DFT results

r2SCAN+rVV10 gives Fm-3m CaS(100) on I4/mmm Th2N2Te(101), fit 2 a work of separation of 0.800 J m-2, a shortest interatomic distance across the interface of 2.47 Å and a dipole potential step across the interface of 0.873 eV. r2SCAN+rVV10 with HSE06 band edges predicts that I4/m CsAgO(110) on I-42d CuGaS2(101) has a valence band offset (CsAgO relative to CuGaS2) of -0.352 eV and a conduction band offset (CsAgO relative to CuGaS2) of 0.197 eV. r²SCAN predicts that AlAsO4 [P6222] has a misfit strain for the best symmetry-preserving match to Si(111) of 16.6 % and a smallest commensurate supercell area on Si(111) with at most 2% strain of 167 Å². r²SCAN gives FeZn [P4/mmm] a crystallographic density D_x of 8.04 g/cm^3, an energy above the convex hull of competing phases of 10 meV/atom, a cohesive energy of the solid of 3.08 eV/atom and a DOS(E_F) of 0.40 per eV per atom. r2SCAN+rVV10 with HSE06 band edges predicts that F-43m ScPdSb(110) on I41/amd HfSiO4(101) has a valence band offset (ScPdSb relative to HfSiO4) of 5.13 eV and a conduction band offset (ScPdSb relative to HfSiO4) of -1.76 eV. r2SCAN+rVV10 with HSE06 band edges predicts that the Cd(0001)/NaCl(110) interface has a Φ_Bn of 2.64 eV. r2SCAN+rVV10 with HSE06 band edges gives a bilayer with LaOCl on top of GeSe (remark: this method failed a lab check: barrier for holes) a valence band offset (GeSe relative to LaOCl) of 3.09 eV. r2SCAN+rVV10 with HSE06 band edges predicts that a bilayer with TeO2 on top of InSe (remark: this method failed a lab check: barrier for holes) has a valence band offset (InSe relative to TeO2) of 0.159 eV. r2SCAN+rVV10 predicts that tetragonal WO3(001)/antiperovskite K3OI(100) has a work of separation of 2.38 J m-2, a shortest interatomic distance across the interface of 1.94 Å and a dipole potential step across the interface of 3.77 eV. r2SCAN+rVV10 gives cubic GaN(110)/fluorite CaF2(110) a work of separation of 0.865 J m-2, a shortest interatomic distance across the interface of 1.87 Å and a dipole potential step across the interface of 1.64 eV. r2SCAN+rVV10 gives hexagonal AlN(11-20)/monoclinic BiVO4(010) a work of separation of 2.41 J m-2, a shortest interatomic distance across the interface of 1.80 Å and a dipole potential step across the interface of -0.915 eV. r2SCAN+rVV10 predicts that fcc Pd(110)/monoclinic Al2O3(100) (remark: this method failed a lab check: work of separation) has a work of separation of 1.05 J m-2.